Computed values

Compound	Symmetry	System	Functional	Remark	Result
AlGeTaO6	P42nm	-	OFR2	-	directional harmonic mean hole mass ⟨1/mh*⟩⁻¹ 1.650 m_0
cubic TaMnBa2O6	Fm-3m, No. 225	keeping the Ba2YbTaO6 lattice	PBEsol	-	computed VBM–CBM gap 0.00 eV
orthorhombic Ta2TiZrN4	Pmm2, No. 25	(001) in-plane biaxial strain of +2%, no out-of-plane cell relaxation	LDA	-	electronic density of states near the Fermi level (within about 0.2 eV) 0.369 states/eV per atom
monoclinic PbCuS3	P21/m, No. 11	-	r2SCAN+rVV10	doubtful: the cell's symmetry or starting geometry may have kept it from a lower structure	E_f -0.20 eV/atom